Calculated properties

DFT-r2SCAN predicts that the Σ9 (114)[1-10] symmetric tilt grain boundary in CsCl-type RhAl has a radius of the largest interstitial hole, to the nearest nucleus of 2.02 Å.
DFT-r2SCAN predicts that the bcc W symmetric tilt GB (Σ57, rotation axis [1-10], GB plane (558)) has a radius of the largest interstitial hole, to the nearest nucleus of 2.13 Å.
DFT-r2SCAN gives the Σ37 (750)[001] symmetric tilt grain boundary in bcc Ta a radius of the largest interstitial hole, to the nearest nucleus of 2.07 Å.
DFT-r2SCAN predicts that the Σ61 (954)[-111] symmetric tilt grain boundary in fcc Ir has a radius of the largest interstitial hole, to the nearest nucleus of 2.25 Å.